Cd2HgSSe2 [No. 36]; DFT (r2SCAN) (remark: without LO-TO splitting); top optical phonon: 269 cm⁻¹
Sc5YN6 [No. 164]; DFT (PBEsol); volume: 11.6 Å³ per atom
CaLa2Ga3 [No. 123]; DFT-LDA (remark: without LO-TO splitting); top optical phonon: 183 cm⁻¹
Hg3SSe2 [No. 156]; DFT-LDA; volume: 26.9 Å³ per atom
CuIrSiS4 [No. 74], with the lattice vectors of CuIrGeS4; DD-RSH-CAM; calculated band gap: 2.19 eV
BeHg2O3 [No. 44]; DFT (PBEsol); volume: 12.8 Å³ per atom
K2PtS2 [No. 71], (010) in-plane biaxial strain of +1%; mBJ; calculated smallest direct gap: 2.401 eV
YCuRh2C [No. 123]; PET-OMat-S (machine-learned potential); bulk modulus: 166 GPa